Simulation summary

gas-phase reaction Zr(tBu)(NMe2)3 → ZrH(NMe2)3 + Me2C=CH2 by r2SCAN-D4//PBE0-D3(BJ) (remark: not checked against measurements) -> reaction enthalpy change, ΔH_rxn (298 K) 89.6 kJ/mol
gas-phase ligand-exchange reaction Al(CH₃)₂Cl + SiCl₄ → Al(CH₃)Cl₂ + SiCl₃CH₃ by PBE0-D3(BJ)//ωB97X-D3(BJ) (remark: not checked against measurements) -> enthalpy change from reactants to products at 298 K -87.0 kJ/mol
the gas-phase protolysis SiH2Cl2 + HN(CH3)2 → SiHCl2N(CH3)2 + H2 by r2SCAN-D4//ωB97X-D3(BJ) -> enthalpy change from reactants to products at 298 K -70.6 kJ/mol
gas-phase reaction SiH2I2 → SiHI + HI by RPBE//PBE0-D3(BJ) (remark: not checked against measurements) -> molar enthalpy of reaction at 298 K 223.2 kJ/mol
gas-phase reaction Al(C2H5)2(CH3O) → AlH(C2H5)(CH3O) + C2H4 by ωB97M(2)//PBE0-D3(BJ) (remark: the same calculation in ωB97M-V missed its lab check) -> molar enthalpy of reaction at 298 K 119.4 kJ/mol
gas-phase reaction TiCl4 + C6H5OH → Ti(OC6H5)Cl3 + HCl, second reactant: a molecular model of a phenolic hydroxyl; surface modeled: an oxidised carbon mask, or a resist by ωB97M-V//ωB97X-D3(BJ) (remark: not checked against measurements) -> enthalpy change from reactants to products at 298 K -11.7 kJ/mol, free enthalpy of reaction Δ_rG at 100 °C and 1 bar -12.5 kJ/mol, free enthalpy of reaction Δ_rG at 200 °C and 1 bar -11.7 kJ/mol, free enthalpy of reaction Δ_rG at 300 °C and 1 bar -10.8 kJ/mol, free enthalpy of reaction Δ_rG at 400 °C and 1 bar -9.9 kJ/mol
gas-phase reaction SiI3CH2CHCH2 → SiI2CHCHCH2 + HI by r2SCAN+rVV10//PBE0-D3(BJ) (remark: not checked against measurements) -> molar enthalpy of reaction at 298 K 272.6 kJ/mol
the gas-phase protolysis SiHCl3 + HN(CH3)2 → SiCl3N(CH3)2 + H2 by PW6B95-D3(BJ)//ωB97X-D3(BJ) -> enthalpy change from reactants to products at 298 K -65.5 kJ/mol
the gas-phase reaction Sc(Me-amd)Cp2 → Sc(CH3NC(CH2)NCH3)Cp + CpH, Me-amd: N,N'-dimethylacetamidinate by ωB97M-V//PBE0-D3(BJ) (remark: not checked against measurements) -> molar enthalpy of reaction at 298 K 304.5 kJ/mol
the gas-phase abstraction NbI5 + H → NbI4 + HI by CCSD(T)//ωB97X-D3(BJ) (remark: the same calculation in ωB97M-V missed its lab check on transition metals' reaction enthalpies) -> enthalpy change from reactants to products at 298 K -166.6 kJ/mol
gas-phase reaction AsH2(NEt2) → AsH + HNEt2 by ωB97M(2)//PBE0-D3(BJ) (remark: not checked against measurements) -> reaction enthalpy change, ΔH_rxn (298 K) 125.0 kJ/mol
gas-phase ligand-exchange reaction Al(CH₃)₂Cl + Si₂H₆ → AlH(CH₃)Cl + CH₃SiH₂SiH₃ by PW6B95-D3(BJ)//ωB97X-D3(BJ) (remark: not checked against measurements) -> enthalpy change from reactants to products at 298 K 9.5 kJ/mol